Computed values

With r2SCAN meta-GGA, we obtain for Ni4Nb2O9 [Pbcn] a bulk modulus of 183 GPa. With r2SCAN meta-GGA, we obtain for NiSbO4 [I41md] a bulk modulus of 196 GPa. With r2SCAN meta-GGA, we obtain for KTaWO6 [Ima2] a bulk modulus of 91 GPa. With r2SCAN meta-GGA, we obtain for Ba5Rh14B10 [Fmmm] a bulk modulus of 172 GPa.